DFT results

With PW91, we obtain for Ir2PtNiSi4 (#6) (+1.2% biaxial strain in the (100) plane) an electronic density of states near the Fermi level (within about 0.2 eV) of 0.173 states/eV per atom. With DFT-PBEsol, we obtain for HfZrCN (#160) an electronic density of states near the Fermi level (within about 0.2 eV) of 0.240 states/eV per atom and a mean Fermi speed of 8.584 10⁵ m/s. In the lab, Mo (Im-3m) shows a shear modulus of 122 GPa (bcc), a Young's modulus of 317 GPa (polycrystal, as-rolled), a C11 of 460 GPa (bcc, single crystal, 298 K) and a C12 of 172.4 GPa (bcc, single crystal, 298 K). Calculations on body-centered cubic molybdenum with DFT-r2SCAN yield an electronic density of states near the Fermi level (within about 0.2 eV) of 0.564 states/eV per atom, a mean Fermi speed of 8.257 10⁵ m/s, a Hill-averaged shear modulus GH of 125.1 GPa, an E_VRH of 325.9 GPa, a C11 of 491.9 GPa and a C12 of 165.7 GPa. With DFT-r2SCAN, we obtain for Cu3Au-type Pt3Sn an electronic density of states near the Fermi level (within about 0.2 eV) of 0.277 states/eV per atom and a mean Fermi speed of 3.225 10⁵ m/s. Calculations on cadmium metal (#191) with DFT-PBEsol yield an electronic density of states near the Fermi level (within about 0.2 eV) of 0.389 states/eV per atom. With r2SCAN+rVV10, we obtain for a 2D form of TaMoTe4 (+3% biaxial strain in its plane) an electronic density of states near the Fermi level (within about 0.2 eV) of 0.652 states/eV per atom. Calculations on CaLa2Hf (#164) with optB88-vdW yield an electronic density of states near the Fermi level (within about 0.2 eV) of 1.254 states/eV per atom and a mean Fermi speed of 2.648 10⁵ m/s. Calculations on PbZnSSe (#38) with DFT (LDA) yield an electronic density of states near the Fermi level (within about 0.2 eV) of 0.330 states/eV per atom and a mean Fermi speed of 4.680 10⁵ m/s. Calculations on Ta3WC4 (#166) (-2% uniaxial strain along [0001]) with rev-vdW-DF2 yield an electronic density of states near the Fermi level (within about 0.2 eV) of 0.335 states/eV per atom. Calculations on AgNi2Al3 (#10) with DFT (LDA) yield an electronic density of states near the Fermi level (within about 0.2 eV) of 0.305 states/eV per atom. Calculations on ReCoCuPb (F-43m) with DFT-PBE yield an electronic density of states near the Fermi level (within about 0.2 eV) of 0.694 states/eV per atom, a mean Fermi speed of 2.888 10⁵ m/s and a maximum atom-resolved spin moment of 1.392 μ_B. Calculations on Th2BiPTe2 (#115) with DFT-r2SCAN yield an electronic density of states near the Fermi level (within about 0.2 eV) of 0.385 states/eV per atom.